DFT results

* MnRb2Cl4 (I4/mmm, tetragonal), I_Cl (next to 1 Mn), 1 out of 16: LDA (remark: doubtful: it includes the strain energy of another functional's geometry) substitutional energy 0.9 eV
* Mn3RhTe8 (R-3m, rhombohedral), atomically thin sheet, 2-layer-thick film: PBEsol+DMFT long-time d-shell moment in the paramagnet (maximum over sites) 3.190 Bohr magnetons, largest instantaneous d-shell magnetic moment 3.407 Bohr magnetons
* ZnInScSe3 (Cmcm, orthorhombic), (110) face, 3.7 Å thick film: r2SCAN E_surf 0.5 J/m2
* AlAgSTe (I2_12_12_1, orthorhombic), I_Te, 1 out of 8: r2SCAN substitutional energy 1.3 eV
* Sc2SbBi (Pbcm), Ge substituting for Bi, 1 in 8: r2SCAN substitutional energy 0.6 eV
* Pt5Ta4 (I4/mmm, tetragonal): vdW-DF3-opt1 DOS within ~0.4 eV of E_F 0.886 states/eV per atom
* Mo5W3 (Im-3m, cubic), neutral V_Mo (next to 2 Mo and 6 W), 32-atom supercell, W-rich conditions: HSE06 (remark: doubtful: it includes the strain energy of another functional's geometry) defect formation enthalpy ΔH_f 4.0 eV
* NiBa2P (R3m, rhombohedral): PBEsol volume per atom 31 Å3/atom